Computed values

Q: What does PET-OMAD-S (machine-learned potential) give for WMo3Ru4 (P-6m2)?
A: The G_Hill is 94.75 GPa, the VRH Young's modulus is 258.0 GPa, the elastic stiffness constant C11 is 419.3 GPa, the elastic stiffness constant C12 is 285.2 GPa, the elastic stiffness constant C13 is 208.4 GPa and the elastic stiffness constant C33 is 549.1 GPa.

Task: estimate the PBEsol result for tetragonal BaCoAuP (P4/nmm).
Answer: elastic stiffness constant C12 55.33 GPa, elastic stiffness constant C13 47.95 GPa, elastic stiffness constant C33 116.2 GPa, elastic stiffness constant C44 19.63 GPa, Poisson's ratio (Voigt–Reuss–Hill average) 0.311 and v_L (polycrystal) 3.786 km s⁻¹

Task: estimate the MS1 result for a neutral Li interstitial in LaLuNb2O8 (P2) (24-atom cell).
Answer: theoretical largest gap near E_F 3.628 eV and theoretical gap between the highest occupied and lowest unoccupied levels 0.000 eV

Q: What does r²SCAN give for molybdenum substituting for titanium (Mo_Ti) in orthorhombic TiNb6Ga (Amm2) (substituted fraction x = 1/4)?
A: The energy of substitution is 0.2 eV.

Q: What does r²SCAN give for a neutral O vacancy in antiperovskite La3InO (Pm-3m) (40-atom cell)?
A: The average displacement of first-nearest-neighbor atoms away from the defect site is 0.022 Å and the maximum host-atom displacement Δr_max is 0.022 Å.

Q: What does r²SCAN+rVV10 give for a neutral francium vacancy (V_Fr) in tetragonal Fr2AsCl5 (I4mm) (32-atom simulation cell, with respect to the elemental phases) (remark: doubtful: it includes the strain energy of another functional's geometry)?
A: The defect formation energy is 5.3 eV.

Task: estimate the SCAN result for a neutral hafnium-on-titanium antisite defect (Hf_Ti) in orthorhombic ordered Hf0.5Ti0.5O2 (Pnc2) (24-atom simulation cell, with respect to the elemental phases) (remark: doubtful: it includes the strain energy of another functional's geometry).
Answer: defect formation energy -1.5 eV

Q: What does WC give for an orthorhombic Sc5HfZn6(010) slab (Cmmm) (14.0 Å thick film) (remark: doubtful: it includes the strain energy of another functional's geometry)?
A: The surface energy γ is 1.7 J/m².

Task: estimate the r²SCAN result for a neutral Ti-on-Ga antisite in Ti5Ga2C3 (R-3m) (40-atom cell, from the pure elements).
Answer: defect formation energy 1.6 eV

Task: estimate the r²SCAN+rVV10 result for Cl substituting for O (next to 1 Mg and 2 Ni) in Mg2Ni3O8 (C2/m) (1 in 16).
Answer: energy of substitution 1.3 eV

Task: estimate the HSE06+D3(BJ) result for a neutral selenium vacancy (V_Se) (site 2 of 5) in monoclinic HfPt3S3Se5 (Cm) (24-atom simulation cell, with respect to the elemental phases) (remark: doubtful: it includes the strain energy of another functional's geometry).
Answer: defect formation energy 2.3 eV

Q: What does BLYP give for a hexagonal ZrAuIn(11-20) slab (P6_3/mmc) (4.8 Å thick film) (remark: doubtful)?
A: The work function is 3.6 eV.

Q: What does r²SCAN+D3(BJ) give for tin substituting for selenium (Sn_Se) in cinnabar-type HgSe (P3_221) (substituted fraction x = 1/12)?
A: The unit-cell edge length a is 4.312 Å, the unit-cell parameter c is 9.806 Å, the average nearest-neighbor distance at the 2-coordinate dopant site is 2.695 Å and the relative variation of the volume per atom is 0.659 %.

Task: estimate the PBEsol result for nitrogen substituting for selenium (N_Se) (next to 2 Cu and 2 Ge) in orthorhombic Cu2GeSe3 (substituted fraction x = 1/15) (remark: doubtful: it relaxed to a cell whose proportions differ from the given one's by over 8%).
Answer: electronic DOS in a window of about ±0.4 eV centered on the Fermi energy 0.271 states/eV per atom

Q: What does OFR2 give for cubic SrYPb6 (Fm-3m)?
A: The electronic DOS in a window of about ±0.4 eV centered on the Fermi energy is 0.492 states/eV per atom.

Task: estimate the PBEsol result for a trigonal CaSnTeO6(11-20) slab (P312) (7.9 Å thick film).
Answer: electron affinity (EA) 5.6 eV